DFT results

w-Al₀.₆₇Sc₀.₃₃N(0001) capacitor (Rh(111) electrodes, shorted, V = 0), 8 cation planes thick, ordered alloy with zigzag chains of the rarer cation, fcc Rh strained to fit the film, abrupt single-domain model, polarized from bottom to top, with one N moved from the film's outermost layer into the electrode at the bottom interface, one per 83 Å², neutral cell, planes counted from the interface that the polarization points away from
functional: r2SCAN+rVV10
remark: not checked against measurements
mean cation Bader charge in cation plane 7: 2.22 e
mean cation Bader charge in cation plane 8: 2.15 e

short-circuited VN(001)/BaTiO₃(001)/VN(001) heterostructure with BaTiO₃ in the tetragonal P4mm phase, 16 cation planes thick, ending in TiO2 below and BaO above, rock-salt VN strained to fit the film, abrupt single-domain model, polarized toward the top interface, planes counted from the interface that the polarization points away from
functional: r2SCAN+rVV10
remark: not checked against measurements
mean cation Bader charge in cation plane 7: 2.29 e
mean cation Bader charge in cation plane 8: 1.56 e
mean cation Bader charge in cation plane 9: 2.29 e
mean cation Bader charge in cation plane 10: 1.56 e
mean cation Bader charge in cation plane 11: 2.29 e
mean cation Bader charge in cation plane 12: 1.56 e

zero-bias MIM junction of FE HfO₂(001) (Pca2_1) with Ir(110) on both sides, 8 cation planes thick, fcc Ir strained to fit the film, abrupt single-domain model, polarization counted from cubic fluorite, polarized from bottom to top, with one O moved from the film's outermost layer into the electrode at the bottom interface, one per 79 Å², neutral cell, planes counted from the interface that the polarization points away from
functional: r2SCAN+rVV10
remark: not checked against measurements
mean cation Bader charge in cation plane 7: 2.65 e
mean cation Bader charge in cation plane 8: 2.44 e

zero-bias MIM junction of FE HfO₂(001) (Pca2_1) with Mo(110) on both sides, 8 cation planes thick, bcc Mo strained to fit the film, abrupt single-domain model, polarization counted from cubic fluorite, polarized from bottom to top, with one O moved from the film's outermost layer into the electrode at the top interface, one per 79 Å², neutral cell, planes counted from the interface that the polarization points away from
functional: r2SCAN+rVV10
remark: not checked against measurements
mean cation Bader charge in cation plane 7: 2.65 e
mean cation Bader charge in cation plane 8: 2.19 e

ferroelectric Pca2_1 Hf₀.₅Zr₀.₅O₂(001) film sandwiched between Ti-terminated TiN(111) electrodes under short-circuit conditions, 8 cation planes thick, ordered alloy, rock-salt TiN strained to fit the film, abrupt single-domain model, polarization counted from cubic fluorite, with W in place of the metal of the electrode's first plane at its top interface, polarized away from the top interface, planes counted from the interface that the polarization points away from
functional: r2SCAN+rVV10
remark: not checked against measurements; the film became distorted at an interface
mean cation Bader charge in cation plane 7: 2.54 e
mean cation Bader charge in cation plane 8: 1.97 e

ferroelectric Pca2_1 Hf₀.₅Zr₀.₅O₂(001) film sandwiched between Hf-terminated HfN(111) electrodes under short-circuit conditions, 8 cation planes thick, ordered alloy, rock-salt HfN strained to fit the film, abrupt single-domain model, polarization counted from cubic fluorite, polarized from bottom to top, with one O moved from the film's outermost layer into the electrode at the bottom interface, one per 79 Å², neutral cell, planes counted from the interface that the polarization points away from
functional: r2SCAN+rVV10
remark: not checked against measurements; the electrode is strained by up to 5.3%; the film became distorted at an interface
mean cation Bader charge in cation plane 7: 2.56 e
mean cation Bader charge in cation plane 8: 2.00 e

(0001)-oriented WZ GaN between two shorted SrVO₃(001) electrodes terminated by SrO planes, 8 cation planes thick, cubic perovskite SrVO3 strained to fit the film, abrupt single-domain model, planes counted from the interface that the polarization points away from
functional: r2SCAN+rVV10
remark: not checked against measurements; an electrode reconstructed
mean cation Bader charge in cation plane 7: 1.61 e
mean cation Bader charge in cation plane 8: 1.47 e